1. the aqueous cleavage of the Sn-O bond of Sn(OH)3-OSn(OH)3 (a cluster model of SnO2) by H3PO4, 2 further explicit waters, etchant at 1 mol/L, a path on which the metal first binds the new group: LC-ωPBE-D3(BJ)/SMD//B3LYP-D4 (remark: this method missed its lab check; rough, as its top isn't a saddle; the metal has fewer neighbors than in many solids, so may react far more easily than its film; the metal may hold too few waters; ωB97M-V's barriers on metals are below measured ones; forms with a further bridge, which can be much lower, were left out) activation free energy at 25 °C (largest rise from the reactants or any earlier minimum) 50.9 kJ/mol, common logarithm of the transition-state theory (TST) rate per bond per second in 1 molar etchant at 25 °C 3.9
2. zircon (ZrSiO₄), V_O defect, charge +1, spin 1/2, about Cs symmetry, nucleus: O with 1 Si at 1.66 Å and 2 Zr at 2.16 to 2.27 Å, 3.92 Å from the atom with the most spin: HSE06 (remark: this charge is never the stable one) ¹⁷O Fermi contact term -5.94 MHz, ¹⁷O dipolar hyperfine coupling T (A∥ = a_iso + 2T) -1.42 MHz, N↑ − N↓ in the atom's Voronoi cell 0.029 electrons, s-orbital spin population in the atom's PAW sphere 0.001 electrons, spin-up minus spin-down p occupation in the atom's PAW sphere 0.004 electrons